Within PBEsol, CoNi4Si10 (space group R-3m) (uniaxial strain ∥ [0001]: -3%) is found to have a density of states within about 0.4 eV of the Fermi energy of 0.239 states/eV per atom.

Ti3Ta3C4N2 (space group P4mm) (shear strain of +3.6% between the [110] and [001] directions) was studied in optB88-vdW, where its density of states within about 0.4 eV of the Fermi energy equals 0.364 states/eV per atom.